Computed values

Compound, Symmetry, Case, Theory, Remark, Result
sigma-phase Ta2Al, -, biaxially strained by +2.4% in the (110) plane, DFT (PBEsol), -, volume 17.2 Å³/atom
SrFe2Se4, I4/m, -, HSE06 hybrid DFT, doubtful: it includes the strain energy of another functional's geometry, energy of formation -0.61 eV/atom
Ti4Ru, R-3m, -, r2SCAN meta-GGA, -, density of states within about 0.2 eV of the Fermi level 0.888 states/eV per atom
VNi3Se4, P-42m, -, MS0, -, density of states within about 0.2 eV of the Fermi level 1.002 states/eV per atom